orthorhombic ZnCO3 (Pnma) was studied in r2SCAN, where its mean Bader basin volume (Zn) equals 8.8 Å³, its mean Bader basin volume (C) equals 2.8 Å³ and its mean Bader basin volume (O) equals 12.2 Å³. Within r2SCAN, tetragonal Sc4ZrZn (P4/mmm) is found to have an interband ε2 (3 eV) of 11 and an interband ε2 (5 eV) of 4.6. Within r2SCAN, Sr2RuPtIn4 (Amm2) is found to have a permittivity at 633 nm (ε1) of -1.3 and a permittivity at 633 nm (ε2) of 14. monoclinic Zr2CoSi (P21/m) was studied in r2SCAN, where its states at the Fermi level equals 0.87 per eV per atom. Within r2SCAN, hexagonal PaSi2 (P6/mmm) is found to have an interband ε2 (3 eV) of 18 and an interband ε2 (5 eV) of 13. Within r2SCAN, hexagonal LaAu6Al4 (P-6m2) (remark: metallic, and in good metals electrons carry most of the heat) is found to have a bulk over shear modulus of 3.07, a longitudinal sound speed of 3.85 km/s, a transverse sound speed of 1.83 km/s, a mean sound speed of 2.06 km/s, a Debye temperature of 233 K and a minimum lattice thermal conductivity of 0.60 W/(m K). monoclinic BaSb2F8 (C2/m) was studied in r2SCAN+rVV10, where its hole mass (along b) equals 1.5 m_e, its hole mass (at 7° from c) equals 3.1 m_e and its hole mass (at 7° from the normal to the bc plane) equals 22 m_e. Within r2SCAN, LiCaInN2 (P21/c) is found to have a nearest neighbours (Li–N) of 2.04 Å, a nearest neighbours (In–N) of 2.15 Å and a nearest neighbours (Ca–N) of 2.43 Å.